Calculated properties

Formula	System	Theory	Remark	Result
amorphous indium gallium oxide with an atomic In:Ga ratio of 3:1	In atom (neighbours O at 2.10, 2.12, 2.15, 2.19, 2.22 and 2.41 Å; nearest metal Ga at 2.95 Å), defect-free, quenched sample 4	HSE06 ΔSCF on r²SCAN geometries	not checked against measurements; a learned potential made the glass	indium 3d core-level binding energy minus its mean value in the film without defects -0.19 eV
polar Pca2₁ phase of HfO2 with 12.5 cat.% Al and compensating vacancies on 3.12% of O sites	(001) film at -2% biaxial strain, one quasi-random Hf28Al4O62 cell	HSE06 on r²SCAN+rVV10 geometries	not checked against measurements; a more distorted form of the stress-free polar phase is lower	calculated energy band gap (counting any defect levels) 5.44 eV